Computed values

Calculations on Au 4-atom cluster supported on TiN(111) with a complete NH layer occupying the next layer of N sites (lowest-energy geometry found, no chemical reaction with the support) with r2SCAN+rVV10 (remark: this method missed its lab check; a larger cell may hold a lower, longer shape; an idealized termination) yield an energy per atom to break the cluster up completely into isolated adatoms on the surface of 0.59 eV, a binding energy of one atom to the rest of the adsorbed cluster, relative to an isolated adatom (positive if bound) of 0.60 eV, an energy per metal atom referenced to the bulk phase of the metal of 1.52 eV, an average binding energy per atom of the supported cluster, free-atom reference (positive = bound) of 2.30 eV and an energy to split into supported clusters of 2 and 2 atoms of 1.09 eV.
Calculations on a 2-atom cobalt cluster adsorbed on the (2×1)-reconstructed Si(100) surface passivated by one NH2 and one H per dimer, with all NH2 aligned on one side of the row (most stable structure found, including reactions with the surface) with HSE06+D3(BJ)//r2SCAN+rVV10 (remark: the same calculation in r2SCAN+rVV10 missed its lab check; an atom lies within the surface; it reacts with the surface, and a lower structure may well be missing; the program warned about an electronic state) yield an energy per atom to break the cluster up completely into isolated adatoms on the surface of 0.26 eV and an average binding energy per atom of the supported cluster, free-atom reference (positive = bound) of 2.54 eV.
Calculations on a 5-atom Cu cluster on α-cristobalite SiO2(101) with 4.9 single silanols per nm² (lowest form found, unreacted with the surface) with rev-vdW-DF2 (remark: the same calculation in r2SCAN+rVV10 missed its lab check; may include a change of the surface itself; the flat form isn't level) yield an energy per atom to break the cluster up completely into isolated adatoms on the surface of 1.45 eV, a binding energy of one atom to the rest of the adsorbed cluster, relative to an isolated adatom (positive if bound) of 1.68 eV, an energy per metal atom referenced to the bulk phase of the metal of 1.68 eV, an average binding energy per atom of the supported cluster, free-atom reference (positive = bound) of 1.92 eV and an energy to split into supported clusters of 3 and 2 atoms of 1.41 eV.
Calculations on In4 cluster on defective freestanding 1L-MoS2, with 1 of every 16 top-face S atoms missing (lowest-energy geometry found, no chemical reaction with the support) with HSE06+D3(BJ)//r2SCAN+rVV10 (remark: the same calculation in r2SCAN+rVV10 missed its lab check; each separated part has a vacancy of its own; the program warned about an electronic state; the flat form isn't level) yield an energy per atom to break the cluster up completely into isolated adatoms on the surface of -0.41 eV.